Simulation summary

As5 Y6 (C2/m, no. 12); r2SCAN+rVV10; DOS at the Fermi level 0.24 per eV per atom
Ag1 In3 Sr6 (P21/m, no. 11); r2SCAN; DOS at the Fermi level 0.37 per eV per atom
Ni1 Te2 Ti1 (Pmna, no. 53); r2SCAN+rVV10; DOS at the Fermi level 0.23 per eV per atom
Cu1 Ga3 Nb2 (P63/mmc, no. 194); r2SCAN; DOS at the Fermi level 0.21 per eV per atom
V5Rh4Pt (P4/mmm); r2SCAN; DOS at the Fermi level 0.90 per eV per atom
Ag1 In5 Zr6 (Cmmm, no. 65); r2SCAN; DOS at the Fermi level 0.71 per eV per atom
Co2 Cr1 Zn1 (P4/mmm, no. 123); r2SCAN; DOS at the Fermi level 0.55 per eV per atom
V12Ge3As (Pmmm); r2SCAN; DOS at the Fermi level 1.30 per eV per atom
Hf1 Mn9 Ti2 (C2/m, no. 12); r2SCAN; DOS at the Fermi level 0.58 per eV per atom
As1 La5 N1 Sb2 (P4/mmm, no. 123); r2SCAN+rVV10; DOS at the Fermi level 0.70 per eV per atom
HoNiAl4 (Cmcm); r2SCAN; DOS at the Fermi level 0.32 per eV per atom
Y1 Zr1 (Cmcm, no. 63); r2SCAN; DOS at the Fermi level 1.01 per eV per atom
Mg1 Nb1 Zn6 (P4/mmm, no. 123); r2SCAN; DOS at the Fermi level 0.48 per eV per atom
LaNiPdSnSb (P4/nmm); r2SCAN; DOS at the Fermi level 0.42 per eV per atom
La2 Pd12 Si7 (P-3, no. 147); r2SCAN; DOS at the Fermi level 0.33 per eV per atom
Fe3 Ir4 Ni2 (C2/m, no. 12); r2SCAN; DOS at the Fermi level 0.84 per eV per atom